Simulation summary

compound, symmetry, method, result
Sc4RuRh2Sn, R-3m, r²SCAN, reflectance (450 nm) 40 %; reflectance (550 nm) 36 %; reflectance (633 nm) 42 %; reflectance (650 nm) 44 %
BiRuO5, P1, r2SCAN+rVV10, electron mass (at 37° from the normal to the bc plane) 1.0 m_e; electron mass (at 31° from a) 5.6 m_e
RaPdTeO6, P312, r²SCAN, quadrupole coupling size (O) 7.73 MHz; highest NQR line (O) 2.16 MHz
triclinic Cr2Fe3MgO24P6V, #1, r2SCAN+U shifted to the HSE06 gap, refractive index at long wavelengths 1.84; electronic permittivity 3.37; refractive index at 589 nm 1.70; birefringence at long wavelengths 0.153; birefringence at 589 nm 0.256; onset of direct absorption at 1 per μm 1.76 eV